Calculated properties

UWN4 in P4/mmm was studied in WC (remark: doubtful: it includes the strain energy of another functional's geometry), where its energy of mixing from UN2 and WN2 in the Fm-3m structure equals 76.32 meV/atom.
the uranium tungsten nitride UW3N8 in Pm-3m, #221 was studied in r2SCAN meta-GGA (remark: doubtful: the cell and its end members may not have kept one structure), where its energy of mixing from UN2 and WN2 in the Fm-3m structure equals 54.59 meV/atom.